Simulation summary

Q: What does r²SCAN+rVV10 give for a substrate-free ZrO2 film with a thickness of 5 cation layers, cut parallel to the (111) plane of the polar Pca21 crystal (polarization along c, H2O adsorbed on both sides, 4 per side per 46 Å² surface cell) (remark: the same calculation in HSE06 missed its lab check; some molecules are loosely bound and turn easily; sensitive to the arrangement of H; the k-mesh can miss a band edge)?
A: The ionisation energy (from the bulk band edge, polarization's negative face) is 6.43 eV.

Q: What does r²SCAN+rVV10 give for a free-standing (111) film of 5 cation layers cut from polar orthorhombic (Pca21) Hf0.5Zr0.5O2 (polar axis c, Hf and Zr in alternate planes, with 1 × (O²⁻ added on the positive face and O²⁻ taken off on the negative face) per 45 Å² cell) (remark: the same calculation in HSE06 missed its lab check; the k-mesh can miss a band edge)?
A: The ionisation energy (from the bulk band edge, polarization's positive face) is 6.31 eV.

Task: estimate the one-shot HSE06 on r²SCAN+rVV10 orbitals and geometries result for a substrate-free HfO2 film 3 cation layers thick, cut parallel to the (100) plane of the tetragonal P42/nmc crystal (Miller indices referred to a 3.6 × 3.6 × 5.2 Å cell, clean surface) (remark: not checked against measurements; the film left that phase as it relaxed, and what it became depends on the search; the k-mesh can miss a band edge).
Answer: ionisation energy (face with the higher vacuum level) 8.66 eV, ionisation energy (face with the lower vacuum level) 8.15 eV, electron affinity (face with the higher vacuum level) 2.74 eV, electron affinity (face with the lower vacuum level) 2.23 eV and calculated band gap (counting any surface states) 5.93 eV

Q: What does one-shot HSE06 on r²SCAN+rVV10 orbitals and geometries give for a substrate-free ZrO2 film with a thickness of 6 cation layers, cut parallel to the (001) plane of the polar Pca21 crystal (c-axis polarization, 1×2 cell (53 Å²) containing 1 O vacancy and 2 Gd in place of Zr, the dopants in the outermost cation plane on the P− side, with 2 OH⁻ adsorbed on P+ and 2 H⁺ on P−) (remark: not checked against measurements; includes a lasting rearrangement of the host; sensitive to the arrangement of H; the k-mesh can miss a band edge; 4f levels left out)?
A: The ionisation energy (polarization's positive face) is 7.41 eV, the ionisation energy (polarization's negative face) is 7.32 eV, the electron affinity (polarization's positive face) is 2.21 eV, the electron affinity (polarization's negative face) is 2.11 eV and the calculated band gap (counting any surface states) is 5.20 eV.